* In2GaN3 [P3m1], lead substitutional on indium (site 4 of 4), doped with 8.33% lead: PBEsol+D3 calculated gap between filled and empty levels 0.000 eV
* TaNb4N5 [P-6m2], neutral N vacancy (site 3 of 3), 40-atom cell, from the pure elements: PET-OMat-S (machine-learned potential) defect formation energy 3.59 eV
* chromium(III) oxide chloride (CrOCl), 2D sheet: DFT-PBEsol largest spin moment on one atom 2.709 μB
* Al2PAs [Pmn21]: DFT-PBEsol calculated smallest direct gap 1.264 eV
* TaN [P-62m], (10-10) surface, 7.5 Å film: DFT (LDA) calculated band gap 0.00 eV [experiment: bulk TaN (ε, hexagonal, P-62m): band gap 0 eV (a metal, no gap)]
* RuNiAl4 [R-3m], (11-20)-oriented surface, 6.1 Å thick film: DFT (LDA) work function 4.58 eV
* rock-salt lanthanum monoantimonide [Fm-3m], (001)-oriented surface, 13.1 Å thick film: DFT-PBE mean distance to the nearest neighbour 3.231 Å, distance between the film's outermost nuclei 9.901 Å, shortest distance between two atoms 3.188 Å
* AlGa2Sb3 [Imm2]: MACE-MPA-0+D3(BJ) (machine-learned potential) volume 28.8 Å³ per atom
* wurtzite cadmium(II) selenide [P63mc]: DFT-PBEsol lattice constant a 4.308 Å, lattice constant c 7.030 Å, density 5.624 g/cm³, mean distance to the nearest neighbour 2.636 Å, shortest distance between two atoms 2.636 Å [experiment: a = 4.299, c = 7.01 Å (hexagonal), density 5.68 g/cm³ (hexagonal, single crystal, 293 K)]
* B3 aluminium antimonide, (110)-oriented surface, 10.9 Å thick film: CHGNet 0.3.0+D3(BJ) (machine-learned potential) surface energy 0.54 J/m²
* L12 PtNi3: DFT (LDA) net moment 0.55 μB per atom [experiment: saturation moment per atom 0.38 μB (Cu3Au type (L1_2), ordered, annealed, ordered; extrapolated to 0 K)]
* PtCoO2 delafossite, (11-20)-oriented surface, 5.6 Å thick film: r2SCAN+rVV10 work function 5.02 eV
* Fe2GaN3 [Imm2], (010) surface, 9.4 Å film: DFT-PBE (remark: doubtful) density of states within about 0.2 eV of the Fermi level 0.723 states/eV per atom
* HfTa2C3 [Immm], (010)-oriented surface, 4.5 Å thick film: MACE-MPA-0 (machine-learned potential) surface energy 2.03 J/m²
* SnBiSbTe4 [R3m]: rev-vdW-DF2 (remark: doubtful: the gap is so narrow that the bands may be inverted) mean electron mass 0.11 electron masses
* Zn2PBr [P3m1]: PET-MAD-S 1.6+D3(BJ) (machine-learned potential) bulk modulus 39 GPa